Calculated properties

Task: estimate the HSE06 result for Cd3BeTe4 (I-42m).
Answer: calculated bandgap energy 1.99 eV

Task: estimate the HSE06 result for HfNbN3 (Pnma).
Answer: calculated bandgap energy 0.50 eV